At the DFT-r2SCAN level, a suspended 0.92 nm diameter [100]-oriented nanowire of hafnium disilicide (Cmcm) (15 atoms per repeat, as Hf5Si10) (remark: not checked against measurements; partly reconstructed from the ideal cut; magnetic here, unlike the bulk, perhaps spuriously) shows a per-atom excess energy E_exc vs. bulk (0 K) of 0.827 eV/atom and an excess energy per unit nominal surface area at 0 K of 1.88 J/m².
At the harmonic transition-state theory on RPBE//rev-vdW-DF2 level, H2O* → OH* + H* on Mo(110) precovered with 6.2 I/nm² (1.12 nm² cell) shows a log₁₀ of the forward rate constant kf (s⁻¹) at 200 °C of 6.3, a log₁₀ of the forward rate constant kf (s⁻¹) at 300 °C of 7.4, a log₁₀ of the forward rate constant kf (s⁻¹) at 400 °C of 8.2 and a log10 of the reverse reaction rate per site in s⁻¹ at unit coverages and 300 °C of -0.4.
According to RPBE//rev-vdW-DF2, the reaction Ru(CH2CHCHCH2)(PhEt)* → Ru(CH2CHCHCH)(PhEt)* + H* on Ru(0001) precovered with 7.5 NH per nm² (1.59 nm² cell, PhEt: ethylbenzene) (remark: an adsorbate's ring lies on the surface, and has nearly left its metal; the layer has a lower arrangement that the search missed; the barrier may be far too high, as the path may not begin at the reactant's lowest pose; the reactant is unbound in this method, so this means little) has an energy barrier for the surface reaction from the adsorbed initial state of 0.99 eV.
According to r2SCAN on HSE06 geometries, Ge on Y's site next to a vacancy of O in cubic Y2O3 (Ia-3) (charge -2, spin 1/2, on the Y site with 6 O at a mean 2.28 Å, about C1 symmetry, nucleus: O with 3 Y at 2.11 to 2.19 Å, 3.3 Å from the atom with the most spin) has a ¹⁷O CQ of 1.23 MHz and a local spin population from Voronoi analysis of 0.027 electrons.
According to RPBE at r2SCAN's lattice, a defect pair of a N interstitial and B substituting for Ga in gallium(III) nitride (charge +1, Cs symmetry) has a length of the defect's N-N bond of 1.277 Å and an average B–N bond length over 4 bonds to the defect B of 1.612 Å.
At the DFT-r2SCAN level, O_i near the SiO2/Si3N4 interface (1.4 Å into the amorphous Si3N4 from interface 2, bonded to 2 Si at charge +2, bonded to 2 Si at charge -2) (remark: one site in one model; shallow levels aren't counted; includes a wider rearrangement of the stack; its depth differs with its charge) shows a thermodynamically stable charge state with EF at the valence band maximum of amorphous Si3N4 of 1 e and a stable charge state at the CBM of amorphous Si3N4 of -2 e.
According to PBEsol ΔSCF on r2SCAN geometries, a defect pair of Li in an interstitial position and Cu substituting for Zn in zinc(II) oxide (charge 0, atom: Zn with 4 O at 1.93 to 2.06 Å and 1 Cu at 2.42 Å, 2.4 Å from the defect) (remark: such values missed their lab check, which had only other elements) has a Zn 2p core-level shift (CLS) referenced to the ideal bulk crystal of 0.16 eV.
At the r2SCAN on HSE06 geometries level, a defect pair of H in an interstitial position and Li substituting for Ga in β-gallia (charge +1, spin 1, on the Ga site with 4 O at a mean 1.84 Å, about Cs symmetry, nucleus: Ga with 4 O at 1.82 to 1.85 Å, 3.25 Å from the atom with the most spin) shows a ⁶⁹Ga quadrupolar coupling constant CQ of -18.2 MHz and a local spin population from Voronoi analysis of -0.004 electrons.